tetragonal scandium platinum antimonide ScPt5Sb (space group P4/mmm) / HISS / volume 17.0 Å³/atom
orthorhombic InAl3As3P (space group Amm2), +3% shear strain between [100] and [001] / HSE06 / calculated band gap 1.69 eV
tetragonal Ti4Pt5Pd intermetallic (space group P4/mmm) / PBEsol (remark: without LO-TO splitting) / highest zone-center phonon 295 cm-1
GaAl4N5 (space group I4/m), -4.5% uniaxial strain along [100] / r2SCAN / hole mass (harmonic mean over directions) 0.584 m_e / energy relative to the unstrained cell 25.42 meV/atom / uniaxial stress, positive in tension -22.52 GPa
triclinic C8H9IN2O3 (space group P-1) / r2SCAN+D4 / volume 11.2 Å³/atom
orthorhombic TaMoIrRh intermetallic (space group Pmmm) / rev-vdW-DF2 / formation energy -0.42 eV/atom
CaNiO (space group P42/mmc), on the lattice of CaNiN / optB86b-vdW (remark: doubtful: the average over energy may be far from the value at the Fermi level itself, and can even change the other way) / density of states within about 0.2 eV of the Fermi level 0.370 states/eV per atom
perovskite CdTiO3 (space group Pnma) / MACE-MPA-0+D3(BJ) (machine-learned potential) / bulk modulus 196 GPa [experiment: bulk modulus 212 GPa (perovskite, isotropic aggregate)]
Y4SnPTe2 (space group Imma), C2/m order with 46% unlike pairs / HSE06 / density of states within about 0.4 eV of the Fermi level 0.268 states/eV per atom
Ti3Mo3CN2 (space group P31m) / PET-OMat-S (machine-learned potential) / bulk modulus 216 GPa
Ba2CoNi3P8 (space group P-4m2) / r2SCAN / formation energy -0.74 eV/atom
monoclinic Mg2Ge2P3As (space group Pm), -3% uniaxial strain along [001] / r2SCAN / volume 22.6 Å³/atom